DFT results

r2SCAN meta-GGA run on ScHfRhZn [P4mm] finished: mean Bader charge on scandium atoms = 1.52 e, mean Bader charge on hafnium atoms = 1.44 e, mean Bader charge on rhodium atoms = -1.80 e, mean Bader charge on zinc atoms = -1.17 e
r²SCAN+rVV10 run on Tl2BiGaI6 [#146] finished: mean Bader charge on thallium atoms = 0.64 e, mean Bader charge on bismuth atoms = 1.16 e, mean Bader charge on gallium atoms = 0.59 e, mean Bader charge on iodine atoms = -0.50 e
r2SCAN meta-GGA run on CaSnGeO5 [C2/c] finished: mean Bader charge on calcium atoms = 1.65 e, mean Bader charge on tin atoms = 2.63 e, mean Bader charge on germanium atoms = 2.45 e, mean Bader charge on oxygen atoms = -1.35 e
r2SCAN meta-GGA run on Gd6MnSi2S14 [#143] finished: mean Bader charge on gadolinium atoms = 1.96 e, mean Bader charge on manganese atoms = 1.22 e, mean Bader charge on silicon atoms = 2.72 e, mean Bader charge on sulfur atoms = -1.32 e